Simulation summary

Within transition-state theory on r2SCAN+rVV10 (no better than guessing on published processes), the initial uptake of AsH3 with no inhibitor on adsorbate-free Si(100) with dimers buckled in a p(2×2) pattern relative to a-Al2O3 (OH coverage 7.2 nm⁻²) (precursor partial pressure 10 Pa) (remark: this method missed its lab check on sticking probabilities; first steps on ideal surfaces, not a film's selectivity; one patch of a glass that a learned potential made; the limits are for a further step that takes 1 s or no time; the slab has a lower form; this approach missed its lab check on selectivity; uptake on Al2O3 may be too low) is found to have a lower limit of log10 of the uptake rate on bare Si over that on Al2O3 (400 °C) of 9.3, a lower limit of log10 of the uptake rate on bare Si over that on Al2O3 (500 °C) of 7.5, a lower limit of log10 of the uptake rate on bare Si over that on Al2O3 (600 °C) of 5.2, a upper limit of log10 of the uptake rate on bare Si over that on Al2O3 (400 °C) of 16.5, a upper limit of log10 of the uptake rate on bare Si over that on Al2O3 (500 °C) of 15.5 and a upper limit of log10 of the uptake rate on bare Si over that on Al2O3 (600 °C) of 16.1.